First-principles data

r²SCAN + T-matrix gives gallium vacancies in α-Ga₂O₃ (R3̄c) (net charge -3 e) (remark: not checked against measurements; the defect's scattering is probably a little low; a charged defect's resonance can depend on the cell's size; the change in the bonds probably reaches beyond the atoms calculated; a lower structure may have been missed; this charge state may not be the stable one) a ν_res, lowest resonant scattering frequency of phonons, sharp or broad, from phase shifts of 4.0 THz.
r²SCAN + T-matrix predicts that silicon vacancies in 4H-SiC (+2 charged defect on a quasi-cubic Si site of the 4H lattice) (remark: not checked against measurements; the defect's scattering is probably a little low; a charged defect's resonance can depend on the cell's size; the change in the bonds probably reaches beyond the atoms calculated; rough, as its electronic state depends on the k-points; a lower structure may have been missed; this charge state may not be the stable one; sensitive to a small gap between the defect's levels) has a ν_res, lowest resonant scattering frequency of phonons, sharp or broad, from phase shifts of 11 THz.
r²SCAN + T-matrix gives a Co atom occupying an Al lattice site (CoAl) in AlN (net charge: +1, number of unpaired electrons: 5) (remark: not checked against measurements; the defect's scattering is probably a little low; a charged defect's resonance can depend on the cell's size; leaves out scattering by the defect's spin or reorientation) a ν_res, lowest resonant scattering frequency of phonons, sharp or broad, from phase shifts of 6.5 THz.
PBEsol (partly with r²SCAN force constants) + T-matrix gives Co in an interstitial position (Coᵢ) in α-Al₂O₃ (net charge: +1, number of unpaired electrons: 2) (remark: not checked against measurements; the defect's scattering is probably a little low; a charged defect's resonance can depend on the cell's size; leaves out scattering by the defect's spin or reorientation) a ν_res, lowest resonant scattering frequency of phonons, sharp or broad, from phase shifts of 5.1 THz.
HSE06 (partly with r²SCAN force constants) + T-matrix predicts that a F atom occupying an O lattice site (FO) in monoclinic HfO₂ (P2₁/c) (3-fold O site, q = -1) (remark: not checked against measurements; the defect's scattering is probably a little low; a charged defect's resonance can depend on the cell's size; the change in the bonds probably reaches beyond the atoms calculated; the host's anharmonic force constants fit less well than usual) has a ν_res, lowest resonant scattering frequency of phonons, sharp or broad, from phase shifts of 5.7 THz.
HSE06 (partly with r²SCAN force constants) + T-matrix predicts that an Ag atom occupying a Mg lattice site (AgMg) in MgO (net charge -1 e) (remark: not checked against measurements; the defect's scattering is probably a little low; a charged defect's resonance can depend on the cell's size) has a ν_res, lowest resonant scattering frequency of phonons, sharp or broad, from phase shifts of 3.3 THz.
HSE06 (partly with r²SCAN force constants) + T-matrix gives a Co atom occupying a B lattice site (CoB) in cubic BN (F4̄3m) (net charge: -1, number of unpaired electrons: 3) (remark: not checked against measurements; the defect's scattering is probably a little low; a charged defect's resonance can depend on the cell's size; leaves out scattering by the defect's spin or reorientation) a ν_res, lowest resonant scattering frequency of phonons, sharp or broad, from phase shifts of 7.3 THz.
PBEsol (partly with r²SCAN force constants) + T-matrix predicts that a Br atom occupying a N lattice site (BrN) in GaN (net charge +2 e) (remark: not checked against measurements; the defect's scattering is probably a little low; a charged defect's resonance can depend on the cell's size) has a ν_res, lowest resonant scattering frequency of phonons, sharp or broad, from phase shifts of 2.7 THz.